With MACE-MPA-0 (machine-learned potential), we obtain for orthorhombic AgCu4NiSn2 intermetallic in Pmm2, #25 (uniaxial strain ∥ [010]: -1%) a volume of 14.9 Å³ per atom.
Calculations on C26H17I2NO4 in P-1 with r2SCAN+D3(BJ) (remark: doubtful: the cell isn't fully relaxed) yield a volume of 11.4 Å³ per atom.
Calculations on hexagonal Gd3YCd12 intermetallic in P-6m2, #187 with DFT-r2SCAN yield a density of states within about 0.4 eV of the Fermi level of 0.511 states/eV per atom, a spin polarisation near the Fermi level of -6.70 % and a largest spin moment on one atom of 7.291 μB.
Calculations on tetragonal vanadium tin oxide VSn2O6 in P42/mnm, #136 (in the unit cell of MoSn2O6) with LAK yield a largest spin moment on one atom of 1.024 μB.
With HSE06+D3, we obtain for monoclinic Sb2Ga2SSe5 in Cm, #8 a lattice constant a of 19.99 Å, a lattice constant b of 3.724 Å, a lattice constant c of 6.884 Å, a density of 5.483 g/cm³, a mean distance to the nearest neighbour of 2.576 Å and a β of the conventional cell of 106.8 °.
With PBEsol+D3(BJ), we obtain for C5N4 in R3c (+1% biaxial strain in the (11-20) plane) (remark: doubtful) a mean electron effective mass of 2.88 electron masses.
Calculations on tetragonal CoRu2Ni2 intermetallic in I4mm, #107 with DFT-HSE06 (remark: doubtful: it includes the strain energy of another functional's geometry) yield a formation energy of 0.15 eV per atom.
Calculations on NaAlS2 in P-3m1 with DFT (LDA) yield an elastic Debye temperature of 504.1 K.